When B-Ta2O5 is calculated with DFT-r2SCAN, the hole eff. mass (directional harmonic avg.) is 3.905 m0.

When Ca2Al2Te5 [P-3m1] is calculated with PBEsol+D3(BJ), the hole eff. mass (directional harmonic avg.) is 0.415 m0.

We ran optPBE-vdW on C10HgMn2O10 [P-1] and found that its hole eff. mass (directional harmonic avg.) is 4.889 m0.

When C4H4AlI3N2 [P-1] is calculated with r²SCAN+D3(BJ) (remark: doubtful), the hole eff. mass (directional harmonic avg.) is 2.310 m0.